Simulation summary

| Crystal | Symmetry | System | Method | Remark | Result |
|---|---|---|---|---|---|
| C<sub>10</sub>H<sub>18</sub>Br<sub>2</sub>N<sub>4</sub>S<sub>2</sub>Sn | P-1, No. 2 | ε = +2.4% along [010], all other strain components zero | optB88-vdW | doubtful: the cells may differ in a second way, such as a distortion that only some of them made, so their differences needn't come from the stated change | hole mass (harmonic mean over directions) 4.968 m_e |
| HgBr | I4/mmm, No. 139 | constrained to the HgCl lattice | r2SCAN+rVV10 | - | hole mass (harmonic mean over directions) 0.499 m_e |
| SnSi3O6 | R-3 | - | r2SCAN+rVV10 | - | hole mass (harmonic mean over directions) 0.452 m_e; energy relative to the R3 order with 46% unlike pairs 26.17 meV/atom |
| Cd<sub>2</sub>As<sub>3</sub>I | C2/c, No. 15 | +2% biaxial strain in (010), no Poisson relaxation | DFT-PBEsol | - | hole mass (harmonic mean over directions) 0.512 m_e; energy relative to the unstrained cell 5.201 meV/atom; mean in-plane stress, positive in tension 1.686 GPa |
| monoclinic Y<sub>2</sub>O<sub>3</sub> | C2/m, No. 12 | 20 GPa | GLLB-SC | doubtful | hole mass (harmonic mean over directions) 2.434 m_e |
| Li<sub>2</sub>CdTe<sub>2</sub> | P2<sub>1</sub>/m, No. 11 | 0.5 GPa | r2SCAN+rVV10 | - | hole mass (harmonic mean over directions) 0.439 m_e |
| Sr<sub>3</sub>MgFe<sub>2</sub>O<sub>9</sub> | P-3m1, No. 164 | under biaxial strain of -3% in the (0001) plane | DFT-r2SCAN | - | hole mass (harmonic mean over directions) 1.219 m_e; largest spin moment on one atom 2.426 μB; energy relative to the unstrained cell 23.34 meV/atom; mean in-plane stress, positive in tension -11.28 GPa |
| V<sub>2</sub>MoO<sub>8</sub> | Cmm2, No. 35 | - | PBEsol+U | - | hole mass (harmonic mean over directions) 1.867 m_e |